Simulation summary

Within r2SCAN, S bound to the W vacancy in tungsten monocarbide (space group P-6m2) (S at a site neighboring 2 C) is found to have a S LVM energy (lowest of 3 modes, fixed host) of 27 meV, a S LVM energy (middle of 3 modes, fixed host) of 32 meV and an energy of the highest of the three local vibrational modes of S in a frozen host lattice of 51 meV. Within r2SCAN, a S interstitial defect (S(i)) in moly disilicide (space group I4/mmm) (minimum-energy S site, neighbors: 3 Si and 3 Mo, with Si dislodged from host lattice sites) is found to have a S LVM energy (lowest of 3 modes, fixed host) of 41 meV, a S LVM energy (middle of 3 modes, fixed host) of 47 meV and an energy of the highest of the three local vibrational modes of S in a frozen host lattice of 60 meV.